Simulation summary

| Formula | Case | Theory | Remark | Nuclear quadrupole coupling constant C_Q of ¹⁷O [MHz] |
|---|---|---|---|---|
| amorphous oxide of In and Ga in the atomic ratio 1:1 | O atom (bonded to 2 In and 1 Ga at 1.86 to 2.18 Å), defect-free, quenched sample 5 | HSE06 on r²SCAN geometries | such values missed their lab check; a learned potential made the glass | 5.72 |